First-principles data

- Ca7GeRu16O48 (Cm): GGA-PBEsol max. atomic moment 0.94 μB, saturation magnetization 0.00 T
- Dy3Fe2Si3 (Cmcm): r²SCAN heat of formation -0.65 eV per atom
- TiNiSi-type LaPtSn (Pnma): r2SCAN+rVV10 shear modulus of elasticity 39 GPa, E 104 GPa
- Dy2MgSe4 (Fd-3m): HSE (remark: 4f levels left out) calculated direct band gap 2.11 eV, calculated E_g (with SOC) 1.96 eV
- Cd2ZnSe3 (Imm2), (010) surface: r2SCAN+rVV10 χ (semilocal DFT) 4.62 eV, semilocal ionisation potential IP = E_vac − E_V 5.87 eV
- Sr4Bi6O19 (I23), point defect Ni_{i}: r²SCAN (remark: with one Bi atom pushed out of its site) ΔV_rel(Ni_i) 2.9 Å3
- Cr2B (dichromium boride) (Fddd), (133)-oriented surface: r²SCAN specific surface energy 3.16 J/m²
- Tc3Ni (10-10) (P63/mmc): r²SCAN (remark: on (10−10), next to Tc) r2SCAN H2O* dissociation barrier 0.56 eV, dissociative chemisorption energy of H2O with fragments on neighbouring sites at the r²SCAN level -1.19 eV, H2O dissociation TS energy (r2SCAN) -0.156 eV
- wurtzite magnesium sulphide (P63mc): r2SCAN+rVV10 D_calc 2.09 g cm⁻³, ΔE vs. competing phases 48 meV/atom, E_coh 4.09 eV per atom [experiment: MgS (Fm-3m): density = 2.68 g/cm³ (pycnometry), cohesive energy = 739 kJ/mol (heats of formation)]
- Ba2SrIn2O6 (I4/mmm), (101) surface: r²SCAN specific surface energy 0.85 J/m²
- Cd4ZnS5 (R3m): HSE calculated direct band gap 2.19 eV, calculated E_g (with SOC) 2.16 eV, D_calc 4.60 g cm⁻³, ΔE vs. competing phases 21 meV/atom
- NASICON-type NTP, nonmagnetic calculation: HSE heat of formation -2.70 eV per atom